DFT results

When Ta2TiCr3P3 (Amm2) is calculated with PBEsol+DMFT, the largest lasting moment of a d shell in the paramagnet is 0.187 μB, the largest instantaneous moment of a d shell is 1.872 μB and the mass enhancement of the quasiparticles is 1.165.
When substitutional Mo on the Ge site in L12 GeNi$_{3}$ (doped with 25% molybdenum) is calculated with mBEEF, the density of states within about 0.4 eV of the Fermi level is 0.692 states/eV per atom.
When a neutral Ga vacancy in As$_{2}$GaIn$_{2}$P (P1) (calculated in a cell of 36 atoms) is calculated with HSE06, the computed widest gap near the Fermi level is 0.791 eV and the computed gap between filled and empty levels is 0.000 eV.
When CdCl$_{2}$Sb$_{2}$Te$_{4}$Zn (C2/m) is calculated with PBEsol, the highest zone-centre vibration of the computed cell is 191.1 cm⁻¹.
When substitutional Na on the Sr site in CaGeSr (P31m) (1 out of 9) is calculated with SevenNet-l3i5 (machine-learned potential), the substitution energy is 0.83 eV.
When the (001) surface of TiAl (I41/amd) (6.6 Å film) is calculated with PBEsol, the density of states within about 0.2 eV of the Fermi level is 1.019 states/eV per atom.
When the (110) CoIrScSn surface (F-43m) (slab thickness = 4.4 Å) is calculated with PBEsol+DMFT, the computed band gap is 0.00 eV.
When AsB$_{2}$Ge$_{2}$PSi$_{2}$ (P-4) is calculated with PBEsol, the energy of mixing from BSiGeAs and BSiGeP in the P-4 structure is 4.754 meV/atom.
We ran MACE-MPA-0 (machine-learned potential) on substitutional Ta on the In site (site 2 of 3) in In$_{2}$Pt$_{3}$ (P6$_{3}$/mmc) (1 out of 16) and found that its substitution energy is 0.76 eV.
We ran r2SCAN+D4 on the (010) surface of Hg2Zn3Se4Te (R3m) (4.2 Å film) and found that its computed band gap is 1.98 eV.
We ran PBEsol on a neutral N self-interstitial in Al$_{3}$InN$_{6}$Sc$_{2}$ (P-3m1) (calculated in a cell of 48 atoms) and found that its net spin moment of the cell is 1 μB and its largest spin moment on one atom is 0.162 μB.
We ran HSE06 on the (010) Ag$_{2}$Nb$_{3}$Se$_{6}$Te surface (Amm2) (slab thickness = 5.1 Å) and found that its density of states within about 0.2 eV of the Fermi level is 0.333 states/eV per atom.
We ran PET-OMat-S (machine-learned potential) on the (110) surface of Fe5CoPt4 (Pmmm) (6.5 Å film) and found that its surface energy is 1.82 J/m².
When the (110) As$_{2}$In$_{3}$Sb surface (Cmc2$_{1}$) (slab thickness = 8.6 Å) is calculated with HSE06, the ionization potential is 5.31 eV.
We ran BEEF-vdW on the (110) GaMn$_{2}$Mo surface (Fm-3m) (slab thickness = 4.1 Å) (remark: doubtful) and found that its density of states within about 0.2 eV of the Fermi level is 1.014 states/eV per atom, its spin polarisation near the Fermi level is -7.03 % and its largest spin moment on one atom is 3.274 μB.
When the (001) Au$_{2}$Cu$_{3}$Pt$_{2}$ surface (P-1) (slab thickness = 12.3 Å) is calculated with PBEsol, the surface energy is 1.78 J/m².
We ran r2SCAN on Cu3Al2 (R-3m) and found that its lattice constant a is 2.705 Å, its lattice constant c is 30.99 Å, its density is 6.205 g/cm³, its mean distance to the nearest neighbour is 2.535 Å and its shortest distance between two atoms is 2.526 Å. Experimentally, Cu3Al2 (δ) has a density of 6.25 g/cm³.
We ran PET-OMAD-S (machine-learned potential) on a neutral Rh vacancy in BCRhY (P4/nmm) (pure-element reservoirs, 32-atom supercell) and found that its defect formation energy is 1.08 eV.
When the (10-11) As$_{2}$O$_{6}$Ra surface (P-31m) (slab thickness = 7.0 Å) is calculated with PBEsol, the computed smallest direct gap is 3.185 eV.
We ran r2SCAN+rVV10 on substitutional Sn on the Al site in AlC$_{2}$Nb$_{2}$W (P6$_{3}$mc) (1 out of 8) and found that its density of states within about 0.4 eV of the Fermi level is 0.405 states/eV per atom.
When a neutral In vacancy (site 3 of 3) in In5GaP4Sb2 (C222) (24-atom cell) is calculated with optB88-vdW, the computed gap between filled and empty levels is 0.000 eV.
When a sheet of PdP2S6 (C2) (1 layer) is calculated with r2SCAN+D3(BJ), the ionization potential is 6.42 eV.
When the (11-20) surface of SrMg2Zn2In2 (R-3m) (11.5 Å film) is calculated with GAM (remark: doubtful: it includes the strain energy of another functional's geometry), the surface energy is 0.26 J/m².
We ran PBEsol on the (111) Al$_{2}$CTi$_{6}$ surface (Fm-3m) (slab thickness = 14.1 Å) and found that its net moment is 0.03 μB per atom.